First-principles data

## Sc2RhPt (P4/mmm)
MACE-MPA-0 (machine-learned potential) results
volume: 17 Å³/atom

## ordered Mg0.5Zn0.5O (P-4m2, no. 115), ε_biax = +2% in the (001) plane
DFT (r2SCAN) results
lattice constant a: 3.295 Å
lattice constant c: 8.780 Å
density: 4.240 g/cm³
mean distance to the nearest neighbour: 1.975 Å
shortest distance from O to its first shell of neighbours: 1.968 Å
longest distance from O to its first shell of neighbours: 1.987 Å

## ZrTaSi (P4/nmm, no. 129)
PET-OMAD-S (machine-learned potential) results
volume: 18 Å³/atom

## Mo2CuRh (Pmm2, no. 25)
DFT (PBEsol) results
bulk modulus: 263 GPa